Task: estimate the LDA result for polar orthorhombic Hf₀.₅Zr₀.₅O₂ (space group 29) with cation-site Mg at 3.12% and compensating O vacancies on 1.56% of the O sublattice (film orientation (001), biaxial strain +3%, alloy model: one Zr₁₆Hf₁₅MgO₆₃ SQS, domain state: single, tensor axes: 1 = long axis, 3 = P direction from the fluorite reference) (remark: not checked against measurements).
Answer: elastic stiffness constant C44 78 GPa, elastic stiffness constant C55 64 GPa and elastic stiffness constant C66 95 GPa

Q: What does HSE06 give for B2 ScAg [Pm3̄m] (structure optimized with r2SCAN)?
A: The G/A (ballistic) across (001) is 0.703 ×10¹⁵ S/m², the G/A (ballistic) across (110) is 0.808 ×10¹⁵ S/m² and the G/A (ballistic) across (111) is 0.862 ×10¹⁵ S/m².

Q: What does r2SCAN+rVV10 give for the reaction C2H5O* + H* → EtOH at a full inhibitor layer of ethanol (bound by EtOH + OH* → C2H5O* + H2O; 3.4 per nm²) on amorphous SiO₂ with 4.1 OH/nm² (lateral cell area: 1.45 nm²) (remark: this method missed its lab check on layers' densities and losses; a lower path may exist; one patch of a glass that a learned potential made; the products lie above the transition state; the slab has a lower form)?
A: The activation energy is 1.63 eV.

Q: What does r2SCAN with HSE06 band edges give for interstitial Zn in wurtzite AlN [P63mc] (remark: a lower state may be missing; the host's gap may be too narrow)?
A: The transition level (+2/0) above Ev is 3.97 eV and the transition level (+2/0) below Ec is 1.62 eV.

Q: What does RPBE//rev-vdW-DF2 give for the reaction RuCl2(CO)2* → RuCl2(CO)* + CO* on Ru(0001) precovered with 5.9 Cl per nm² (1.02 nm² cell) (remark: this method puts whole depositions too far uphill; an adsorbed state may be short-lived)?
A: The ΔE_rxn (species adsorbed separately) is -0.50 eV.

Q: What does r2SCAN on HSE06 geometries give for V_Ga–Hᵢ in indium gallium zinc oxide (InGaZnO₄) [P2/m] (Ga and Zn ordered in rows, charge -1, spin 1/2, about C1 symmetry, nucleus: Zn with 4 O at 1.96 to 2.00 Å, 2.0 Å from the atom with the most spin) (remark: this charge is never the stable one)?
A: The ⁶⁷Zn quadrupolar coupling constant CQ is 9.94 MHz and the Voronoi spin population of the atom is 0.012 electrons.

Task: estimate the r²SCAN result for Pb substituting for Si at the 30° Shockley partial in elemental silicon (Si) [Fd3̄m] (Burgers vector 1/6⟨112⟩, line along ⟨110⟩, glide plane (111), core structure: glide set, with its core atoms paired along the line, one defect per 15.4 Å of line).
Answer: nearest-neighbor distance of Pb in bulk, q = 0 2.58 angstrom, Löwdin atomic charge on Pb in the bulk (q = 0) 0.08 e and bulk defect relaxation volume (q = 0) 14.3 Å^3

Task: estimate the r2SCAN+rVV10 result for free-standing monolayer GeSe (puckered).
Answer: calculated bandgap 1.61 eV